Simulation summary

a-In–Ga–Zn–O with cation ratio In:Ga:Zn = 2:1:1, O atom (bonded to 1 In and 2 Zn at 1.92 to 2.08 Å), pristine, quenched model 2 / r2SCAN (remark: such values missed their lab check; a learned potential made the glass) / nuclear quadrupole coupling constant C_Q of ¹⁷O 2.63 MHz / electric-field-gradient (EFG) asymmetry η 0.32
Ge-O scission by H3PO4 (aqueous, Ge cluster model GeH(GeH3)2-OH), associative attack at 1 molar etchant, with 3 more water molecules included explicitly / ωB97M-V/C-PCM//B3LYP-D4 (remark: this method missed its lab check; no saddle was found, so a constrained structure stands in for it) / free energy of the Ge–O bond-forming transition state TS1 relative to the isolated reactants at 25 °C 65.4 kJ mol⁻¹ / Gibbs energy at 25 °C of the second transition state, where the germanium–oxygen bond breaks, referenced to infinitely separated reactants 21.6 kJ mol⁻¹
amorphous SiO2 surface model (OH coverage = 4.1 nm⁻²), band of the O-H stretch of hydrogen-bonded OH bonded to Si (the 2nd highest in wavenumber of 3 such; one mode per cell) at the reacting site after the step O-H* + SiMe3(NMe2) → O-SiMe2(NMe2)* + CH4, in-plane cell area of 1.5 nm² / r2SCAN+rVV10 (remark: one small patch, and a learned potential made the glass; noisy force constants; the product may have lower forms) / Cartesian force constant of the bonded pair projected onto the bond axis 39.3 eV/Å²
HfZrO4 (HZO) in Cmmm, yttrium substituting for zirconium, chemical potentials referenced to the elemental phases / HSE06 (remark: a lower state may be missing; a hybrid suits this metal reservoir poorly; not checked against measurements) / formation energy with the Fermi level at midgap 0.72 eV / stable charge state q at midgap E_F -1 e / formation energy in the +1 charge state with the Fermi level at the valence band maximum 2.73 eV / formation energy in the -1 charge state with the Fermi level at the valence band maximum 3.38 eV
*HCOOH → *CHOH + *O on Mo(110) predosed with fluorine to 10.7 atoms nm⁻², in-plane cell area 1.12 nm² / RPBE//rev-vdW-DF2 (remark: the layer has a lower arrangement that the search missed; the layer rearranges into a higher form than its reference, and a lower one may exist; the barrier may be far too high, as the top wasn't joined to the reactant; any barrier to entering the layer is left out; no saddle, as the path falls straight to the products) / maximum energy along the proposed reaction path, relative to the gas-phase reactant 0.07 eV
reaction Rh(acac)3(g) + 3/2 H2(g) → Rh(s) + 3 CH3CCH(g) + 3 CH2CO(g) + 3 H2O(g), acac: acetylacetonate / ωB97M(2) with measured sublimation enthalpies (remark: the same calculation in ωB97M-V missed its lab check) / Δ_rH(298 K) 8.24 eV
bare Cu(111) slab, reaction HfCp(NMe2)3 → C11H22HfN3* + H* (by C-H scission; HfCp(NMe2)3 = (cyclopentadienyl)tris(dimethylamido)hafnium) at a full inhibitor layer of pivalic acid (bound by tBuCOOH → C5H9O2* + ½ H2; 3.4 per nm²), surface cell area 1.48 nm², p = 10 Pa / transition-state theory on optB88-vdW//r2SCAN+rVV10 (remark: not checked against measurements; a product has no bond to the surface, and might desorb; an unconfirmed saddle; assumes that the H is carried off; the inhibitors move aside, over an unknown barrier; with estimated vibrations) / log10 of the site-normalized net reaction rate in s⁻¹ at 150 °C, with competing channels neglected -11.5 / log10 of the site-normalized net reaction rate in s⁻¹ at 250 °C, with competing channels neglected -9.8 / log10 of the site-normalized net reaction rate in s⁻¹ at 350 °C, with competing channels neglected -8.6
TaB in Cmcm, r2SCAN structure, axes c < a < b / LAK + Boltzmann transport with a constant mean free path (remark: not checked against measurements) / transverse orbital magnetoresistance Δρ/ρ at Bλ = 100 T nm (averaged over three axes) 1.4 % / transverse orbital magnetoresistance Δρ/ρ at Bλ = 1000 T nm (averaged over three axes) 50 % / longitudinal Lorentz-force magnetoresistance Δρ/ρ_0 (three-axis mean, B × mean free path = 100 T nm) 0.91 % / longitudinal Lorentz-force magnetoresistance Δρ/ρ_0 (three-axis mean, B × mean free path = 1000 T nm) 27 %
pair of neutral Ru and Pb atoms in vacuum, lowest-energy state found, zero impact parameter, as a function of c.m. collision energy / scalar-relativistic LDA (remark: not checked against measurements; lacks spin-orbit coupling, which matters here) / minimum approach distance at an energy of 1 eV 1.917 Å / minimum approach distance at an energy of 3 eV 1.857 Å / minimum approach distance at an energy of 10 eV 1.715 Å / minimum approach distance at an energy of 30 eV 1.514 Å / minimum approach distance at an energy of 100 eV 1.249 Å
the reaction C2H2* → 2 CH* on Si-terminated C49-TiSi2(021) (axes a < c < b) / r2SCAN+rVV10//rev-vdW-DF2 (remark: the same calculation in rev-vdW-DF2 missed its lab check) / intrinsic activation energy of the surface step, from the adsorbed reactant 0.70 eV / E_a,app (from the gas-phase reactant) -1.92 eV
YPt2Si2 in P4/nmm, after r2SCAN structural relaxation / r2SCAN + Boltzmann transport with a constant mean free path (remark: this method missed its lab check) / single-band carrier concentration at 295 K from the absolute value of the mean R_H 6.40 ×10²² cm⁻³ / Hall mobility μ_H at 295 K per nanometer of mean free path 0.800 cm²/(V s)
NiAl (nickel monoaluminide) in Pm-3m, titanium substituting for nickel, chemical-potential range limited by precipitation of the pure elements or by vacancies forming spontaneously, without other compounds as competing phases / RPBE on r2SCAN geometries (remark: not checked against measurements) / defect formation energy of dissolved Ti, Ni-rich chemical potentials, bulk Ti reference 1.76 eV / defect formation energy of dissolved Ti, Al-rich chemical potentials, bulk Ti reference 0.72 eV